Simulation summary

* clean Ru(0001), tetrakis(tert-butoxo)hafnium adsorbed on a full inhibitor layer of trimethoxy(propyl)silane (bound by Si(nPr)(OMe)3 → SiC6H15O3* + ½ H2; 1.9 per nm²), 1.57 nm² periodic slab, gas held at 10 Pa: transition-state theory on optB88-vdW//r2SCAN+rVV10 (remark: not checked against measurements; with estimated vibrations) log10(θ) at adsorption-desorption equilibrium for the intact molecule, 250 °C, reactions ignored -5.1
* methylated amorphous SiO2 (a model of SiOCH), with 2.8 Si-CH3 and 1.4 OH per nm², (cyclopentadienyl)trimethoxohafnium adsorbed, 1.45 nm² cell, gas at 10 Pa: transition-state theory on HSE06-D3(BJ)//r2SCAN+rVV10 (remark: not checked against measurements; one patch of a glass that a learned potential made; the slab may have a lower form) log10(θ) at adsorption-desorption equilibrium for the intact molecule, 250 °C, reactions ignored -8.0